First-principles data

Compound & Symmetry & System & Functional & Remark & Result \\
\hline
Nb & Im-3m & free-standing 0.66 nm thick (100) film, 4 atomic layers, 300 K, current along [001] & RPBE on rescaled r²SCAN geometries & not checked against measurements; functionals differ widely on its moments & conductance per unit width in the ballistic limit 9.39 G₀/nm; area-normalized ballistic conductance 1.09 ×10¹⁵ S/m²; ballistic G/A as a fraction of the bulk value 0.575; fraction of bulk conductivity at the same constant scattering time 0.371; majority-spin fraction of the ballistic conductance 56 % \\
Cu & Fm3̄m & freestanding 0.76 nm (110) film, 6 atomic layers thick, top surface covered by an ordered chlorine overlayer at 5.5 atoms nm⁻², T = 300 K, current ∥ [11̄0] & DFT-r2SCAN & not checked against measurements & ballistic conductance per unit width at E − EF = -0.2 eV 7.98 G₀/nm; ballistic conductance per unit width at E − EF = -0.1 eV 7.50 G₀/nm; ballistic conductance per unit width at E − EF = +0.1 eV 9.20 G₀/nm; ballistic conductance per unit width at E − EF = +0.2 eV 9.36 G₀/nm \\